Computed values

## AuGa intermetallic (space group Pnma), (110) facet, 6.2 Å thick
r2SCAN meta-GGA results
surface energy σ: 0.81 J m-2

## CaPb2Te3 (space group Immm), (010) surface, 6.4 Å film
r2SCAN+rVV10 results
surface energy σ: 0.32 J m-2

## K2N2Cl (space group C2/m), (010) facet, 8.4 Å thick
r2SCAN meta-GGA results
surface energy σ: 0.27 J m-2

## CoPtCu2 (space group I-4m2), (100) surface, 7.4 Å film
r2SCAN meta-GGA results
remark: doubtful: the reference from which the result counts may be unsound
surface energy σ: 1.61 J m-2